Compound; Symmetry; System; Theory; Remark; Transition level ε(2−/4−) measured from the VBM [eV]
HfSiO4; I41/amd; P on Si's site next to P on Si's site; PBE0; "some electrons of P_Si–P_Si(-4) may be the host's own; P_Si–P_Si(-4) may not be converged"; 6.86